Calculated properties

Cd2PbBeS4 (I-42m) was studied in GGA-PBEsol, where its volume equals 23 Å³/atom.

Within optPBE-vdW, KLiSe (P-6m2) (remark: doubtful) is found to have a hole mass (harmonic mean over directions) of 1.001 m_e.

Within MEAM (force field), 4H-SiC (biaxial ε_∥ = -1.5%, (11-20) plane) is found to have an energy relative to the unstrained cell of 7.302 meV/atom and a mean in-plane stress, positive in tension of -7.603 GPa.

Within HSE, Zn4Pb2S5Se (R3m) is found to have a volume of 25 Å³/atom.

Al4NiSc3 (Im-3m) was studied in GGA-PBEsol, where its density of states within about 0.4 eV of the Fermi level equals 0.681 states/eV per atom and its highest zone-centre vibration of the computed cell equals 375.6 cm⁻¹.

SnAuNi3Ag (R3m) was studied in HSE, where its density of states within about 0.4 eV of the Fermi level equals 0.557 states/eV per atom and its highest zone-centre vibration of the computed cell equals 306.3 cm⁻¹.

Within HSE, GeZr2S3Se3 (P3m1) (+1.5% biaxial strain in the (10-10) plane) is found to have a theoretical band gap of 0.5 eV.

Within r²SCAN, Li2ScTlS2Se2 (P1) (-2.25% uniaxial strain along [010], other dimensions held) (remark: without LO-TO splitting) is found to have a highest zone-center phonon of 375 cm-1.